Computed values

formula & case & functional & remark & infrared band strength per cell, summed over the two in-plane axes [km/mol] \\
\hline
Q³ α-cristobalite SiO2(101) surface (4.9 SiOH nm⁻²) & band of the Si-O stretch of O bonded to Hf and Si (mixed with the Hf-O stretch of O bonded to Hf and Si; one mode per cell) at the reacting site before the step O-HfCl3* + H2 → O-HfHCl2* + HCl (earlier: HfCl4 binds at O-H and loses Cl as HCl), 1.6 nm² cell & PBEsol & not checked against measurements; rough, from few k-points & 300 \\